## monoclinic FeCu2F6 (space group C2/c)
r2SCAN+U results
formation energy: -2.03 eV per atom

## monoclinic PdCu2GeO5 (space group P2/m)
r²SCAN results
density: 6.69 g/cm³
cohesive energy: 4.38 eV/atom
states at Fermi level: 0.231 per eV per atom

## rhombohedral zinc aluminum sulfide (space group R32)
r²SCAN results
bulk modulus: 32 GPa

## cubic Cd3HgTe4 (space group P-43m), wavelength: 830
HSE06 with independent particles results
electronic permittivity by independent particles on HSE06's bands: 7.44

## MgAl2Se4 (space group I-4)
r2SCAN+rVV10 results
energy to give off solid Se: 1.71 eV per Se atom

## triclinic Sc3BSe6 (space group P-1)
r2SCAN+rVV10 results
net magnetic moment: 0.00 μB per atom

## CdSbAs (space group I212121), (121) surface
r2SCAN+rVV10 results
surface energy: 0.59 J/m²

## rhombohedral MoVO3 (space group R-3)
r2SCAN+U results
bulk modulus: 210 GPa